## As1 Ge6 Sn1 (P3̄m1)
r2SCAN+rVV10 results
bulk elastic modulus: 58 GPa

## F32 Ge8 Hf2 Mo1 Ta1 (P1̄)
r2SCAN+rVV10 results
bulk elastic modulus: 23 GPa

## fluorite-type NiSi₂
DFT-LDA results
bulk elastic modulus: 168 GPa

## Be1 Se2 Zn1 (Pm)
r2SCAN meta-GGA results
bulk elastic modulus: 71 GPa

## Mn1 O7 Te2 (P3̄)
r2SCAN+U+rVV10 results
bulk elastic modulus: 37 GPa

## B1 Mg2 Pd6 (Fm3̄m)
r2SCAN meta-GGA results
bulk elastic modulus: 152 GPa

## Cu3Au-type Pt₃Zn
r2SCAN meta-GGA results
bulk elastic modulus: 236 GPa

## Bi8O13 (P1)
r2SCAN meta-GGA results
bulk elastic modulus: 52 GPa